First-principles data

rhombohedral perovskite lanthanum aluminium oxide, Mg_Al-V_O pair, charge +1
functional: r²SCAN
remark: such values missed their lab check, which had only other elements
initial-state La 3d BE shift vs. pristine bulk (one atom at 2.9 Å from the defect center, lower-valued of 2 distinct environments there): -0.01 eV
initial-state La 3d core-level binding energy shift relative to the pristine crystal for an atom 2.9 Å from the defect center (higher value of 2 inequivalent site types at that distance): 0.12 eV
initial-state La 3d BE shift vs. pristine bulk (one atom at 3.0 Å from the defect center, lower-valued of 2 distinct environments there): -0.12 eV
initial-state La 3d core-level binding energy shift relative to the pristine crystal for an atom 3.0 Å from the defect center (higher value of 2 inequivalent site types at that distance): -0.05 eV
Al 2p EB(defective) − EB(pristine) in the initial-state picture for an atom 3.1 Å from the defect centre: 0.27 eV
La 3d EB(defective) − EB(pristine) in the initial-state picture for an atom 3.8 Å from the defect centre: 0.26 eV

hexagonal lanthanum sesquioxide (P-3m1), Ge_La-V_O pair, charge +3, on the O site with 6 La at 2.73 Å and the O site with 4 La at 2.37 to 2.45 Å
functional: r²SCAN
remark: such values missed their lab check, which had only other elements
La 3d EB(defective) − EB(pristine) in the initial-state picture for an atom 2.0 Å from the defect centre: 0.28 eV
La 3d EB(defective) − EB(pristine) in the initial-state picture for an atom 2.4 Å from the defect centre: 0.40 eV
La 3d EB(defective) − EB(pristine) in the initial-state picture for an atom 2.9 Å from the defect centre: 0.20 eV
La 3d EB(defective) − EB(pristine) in the initial-state picture for an atom 3.5 Å from the defect centre: 0.34 eV
La 3d EB(defective) − EB(pristine) in the initial-state picture for an atom 3.7 Å from the defect centre: 0.58 eV
La 3d EB(defective) − EB(pristine) in the initial-state picture for an atom 3.9 Å from the defect centre: 0.56 eV